First-principles data

DFT-r2SCAN run on W diffusion along the Σ17 (530)[001] symmetric tilt grain boundary in bcc Mo (remark: this method missed its lab check) finished: migration barrier of the pair of substitutional W and a vacancy on Mo sites (along [001]) = 1.67 eV, migration barrier of the pair of substitutional W and a vacancy on Mo sites (along [3-50]) = 1.67 eV, migration barrier of the W interstitial or interstitialcy (along [001]) = 1.17 eV
RPBE run on W diffusion along the coincidence interface of Mo(110) with Si-terminated 3C-SiC(111), matched at 6:5 surface cells, rotated by 19.5°, SiC strained by 2.3% and 0.2% (remark: the same calculation in r2SCAN missed its lab check; an idealized interface; may depend on the cell's width) finished: migration barrier of the pair of substitutional W and a vacancy on Mo sites (along [-111]) = 2.21 eV, migration barrier of the pair of substitutional W and a vacancy on Mo sites (along [1-12]) = 2.21 eV, migration barrier of the W interstitial or interstitialcy (along [-111]) = 1.32 eV, migration barrier of the W interstitial or interstitialcy (along [1-12]) = 1.97 eV